{"compound": "AuCa₂Sb", "space_group": "No. 225", "method": "r²SCAN+rVV10 shifted to the HSE06 gap", "α at 589 nm (direct transitions only) [per μm]": 70, "maximum theoretical PV efficiency for a 0.5-micrometer-thick absorber (direct absorption only) [%]": 7.7}
{"compound": "PtIn6Ga2O8", "space_group": "Fm-3m", "method": "r²SCAN shifted to the HSE06 gap", "α at 589 nm (direct transitions only) [per μm]": 5.6, "maximum theoretical PV efficiency for a 0.5-micrometer-thick absorber (direct absorption only) [%]": 28.3}
{"compound": "TaRb₂Br₆", "space_group": "No. 225", "method": "r²SCAN+rVV10 shifted to the HSE06 gap", "α at 589 nm (direct transitions only) [per μm]": 0.00, "maximum theoretical PV efficiency for a 0.5-micrometer-thick absorber (direct absorption only) [%]": 9.6}
{"compound": "TaRbI₆", "space_group": "No. 216", "method": "r²SCAN+rVV10 shifted to the HSE06 gap", "α at 589 nm (direct transitions only) [per μm]": 9.6, "maximum theoretical PV efficiency for a 0.5-micrometer-thick absorber (direct absorption only) [%]": 25.7}
{"compound": "Pu₃CaK₄O₁₂", "space_group": "No. 229", "method": "r²SCAN shifted to the HSE06 gap", "α at 589 nm (direct transitions only) [per μm]": 0.00, "maximum theoretical PV efficiency for a 0.5-micrometer-thick absorber (direct absorption only) [%]": 13.8}
{"compound": "Ca₃AsBr₃", "space_group": "No. 221", "method": "r²SCAN+rVV10 shifted to the HSE06 gap", "α at 589 nm (direct transitions only) [per μm]": 0.00, "maximum theoretical PV efficiency for a 0.5-micrometer-thick absorber (direct absorption only) [%]": 12.4}
{"compound": "AmKO₃", "space_group": "No. 221", "method": "r²SCAN shifted to the HSE06 gap", "α at 589 nm (direct transitions only) [per μm]": 0.00, "maximum theoretical PV efficiency for a 0.5-micrometer-thick absorber (direct absorption only) [%]": 9.5}
{"compound": "FeSi-type RuSi", "space_group": "P213", "method": "r²SCAN shifted to the HSE06 gap", "α at 589 nm (direct transitions only) [per μm]": 33, "maximum theoretical PV efficiency for a 0.5-micrometer-thick absorber (direct absorption only) [%]": 22.4}
{"compound": "Pu₃SrRb₄O₁₂", "space_group": "No. 229", "method": "r²SCAN shifted to the HSE06 gap", "α at 589 nm (direct transitions only) [per μm]": 0.00, "maximum theoretical PV efficiency for a 0.5-micrometer-thick absorber (direct absorption only) [%]": 15.9}
{"compound": "spinel Rh₄FeCuS₈", "space_group": "No. 216", "method": "r²SCAN shifted to the HSE06 gap", "α at 589 nm (direct transitions only) [per μm]": 42, "maximum theoretical PV efficiency for a 0.5-micrometer-thick absorber (direct absorption only) [%]": 32.2}
{"compound": "PaCsPo₃", "space_group": "No. 221", "method": "r²SCAN+rVV10 shifted to the HSE06 gap", "α at 589 nm (direct transitions only) [per μm]": 17, "maximum theoretical PV efficiency for a 0.5-micrometer-thick absorber (direct absorption only) [%]": 19.5}
{"compound": "Cu₇PSe₆", "space_group": "No. 198", "method": "r²SCAN shifted to the HSE06 gap", "α at 589 nm (direct transitions only) [per μm]": 8.4, "maximum theoretical PV efficiency for a 0.5-micrometer-thick absorber (direct absorption only) [%]": 20.1}